Calculated properties

[r2SCAN+U] Li₂CeVO₄ (I-4m2): electron DOS mass mde = 50 m_0, conduction band effective density of states Nc at room temperature = 8.8e+21 cm^-3, CB1–CB2 separation within the CBM spin channel = 0.00 eV, hole effective mass mp* = 5.5 m_0, DOS effective mass m*_DOS (holes) = 10 m_0, valence band effective density of states Nv at room temperature = 8.2e+20 cm^-3
[r²SCAN] UTiO5 (C2/c): average electron effective mass = 11.00 m_0
[r²SCAN] π-erbium orthoborate: Pugh ratio (K/G) = 1.71, vl = 6.87 km s⁻¹, sound velocity vT (shear mode) = 3.94 km s⁻¹, vm = 4.37 km s⁻¹, θD = 593 K, κL,min = 1.7 W/(m K)
[r²SCAN] Y2Ni6Ga (C2/m): volume-normalised absorption cross-section of a small spherical particle in water over 400–700 nm = 16 μm²/μm³, volume-normalised absorption cross-section of a small spherical particle in water over 700–1350 nm = 4.5 μm²/μm³
[r2SCAN+U] Rb₄Mg₃VF₁₂ (Im-3m): separation of the two highest valence bands in the VBM spin channel = 0.00 eV
[r²SCAN] Na₃Al₂As₃ (Cmcm): hole effective mass along the c axis = 0.52 m_0, effective mass of holes in the a direction = 1.6 m_0, hole effective mass along [010] = 2.0 m_0
[r²SCAN] CuInTiSe₃ (Cmcm): unscreened plasma frequency = 0.65 eV, square root of the mean-square Fermi velocity = 2.13 ×10⁵ m/s, product of resistivity and mean free path = 281 ×10⁻¹⁶ Ω m², smallest intraband plasma frequency = 0.33 eV, largest principal value of ωp = 0.91 eV, electrical resistivity times electron mean free path (ρ·λ) for transport along the best axis = 148 ×10⁻¹⁶ Ω m²
[HSE06] SrAl(PO₄)₂ (P-3m1): size of the largest magnetic moment inside any oxygen atomic sphere = 0.18 μB
[r²SCAN] YNi2GaSi (P4/nmm): average Bader charge of Y = 1.75 e, average Bader charge of Ni = -0.76 e, average Bader charge of Ga = -0.10 e, average Bader charge of Si = -0.13 e
[r²SCAN] Pd₂Au₂Sn (Imma): zz component of the Pd electric-field-gradient tensor in its principal axis system = -1.44 ×10²¹ V/m², EFG asymmetry (Pd) = 0.71, size of the Pd NMR quadrupolar coupling CQ = 23.0 MHz, frequency of the uppermost Pd NQR line = 6.39 MHz, zz component of the Sn electric-field-gradient tensor in its principal axis system = -9.12 ×10²¹ V/m², EFG asymmetry (Sn) = 0.57
[r²SCAN] Ag₅Au₇ (C2/m): absorptive part of the interband relative permittivity at 3 eV = 6.3, absorptive part of the interband relative permittivity at 5 eV = 4.4
[r2SCAN shifted to the HSE06 gap] hexagonal yttrium indium oxide (P6₃cm): ordinary refractive index at 589 nm = 1.98, nc(589 nm) = 2.00
[r²SCAN] La₄CoIr (Cmmm): average Bader charge of La = 1.00 e, average Bader charge of Co = -1.81 e, average Bader charge of Ir = -2.20 e
[r²SCAN] V₇Mo₂ (C2/m): elastic stiffness constant C44 = 20.3 GPa, elastic stiffness constant C55 = 44.9 GPa, elastic stiffness constant C66 = 25.2 GPa, elastic stiffness constant C15 = 30.1 GPa, elastic stiffness constant C25 = 0.3 GPa, elastic stiffness constant C35 = -27.6 GPa
[r2SCAN+rVV10] Cu2HgSnTe2S2 (Fmm2): volume = 25.2 Å³ per atom
[r2SCAN+rVV10] TlSr2PuBr8 (P2/m): nearest-neighbour Pu–Br distance = 2.85 Å, nearest-neighbour Sr–Br distance = 2.98 Å, nearest-neighbour Tl–Br distance = 3.17 Å
[r2SCAN+U] Cu₂PdF₆ (C2/c): formation enthalpy = -1.61 eV/atom
[r²SCAN] La₂Ir₃CuGa₄ (P-4m2): volume-normalised absorption cross-section of a small spherical particle in water over 400–700 nm = 17 μm²/μm³, volume-normalised absorption cross-section of a small spherical particle in water over 700–1350 nm = 5.7 μm²/μm³
[r2SCAN+rVV10] Ba3PdI2 (Immm): volume = 40.9 Å³ per atom
[r²SCAN] Cu₂NiO₂ (C2/c): Cu 3d orbital occupancy per atom = 9.6, occupied Cu 3d band center relative to the valence band maximum = -2.20 eV, Ni 3d orbital occupancy per atom = 8.3, occupied Ni 3d band center relative to the valence band maximum = -2.72 eV, O 2p orbital occupancy per atom = 5.2, occupied O 2p band center relative to the valence band maximum = -5.33 eV
[r²SCAN] ordered Hf₀.₅Zr₀.₅Mn₂ (P6₃mc): G-modulus = 85.2 GPa, modulus of elasticity = 193 GPa, Poisson ratio = 0.14, crystallographic density Dx = 8.35 g/cm^3, bulk modulus −V(∂P/∂V) = 88.5 GPa, universal anisotropy index (5G_V/GR + KV/KR − 6) = 0.01
[r2SCAN+U] Sr₅Ca₃Mn₃Ti₅O₂₄ (P1): hole effective mass mh* at 2° from the (100) normal = 1.7 m_0, hole effective mass at 2° from the b axis = 2.5 m_0, hole effective mass along the c axis = 5.0 m_0
[r2SCAN+rVV10] K₂CrNp₂S₆ (C2/m): effective mass of holes in the a direction = 1.7 m_0, hole effective mass along [010] = 19 m_0
[r2SCAN+U+rVV10] Fr2MnCl5 (I4mm): m* of holes parallel to the (001) plane = 3.1 m_0, hole effective mass along the c axis = 1.3 m_0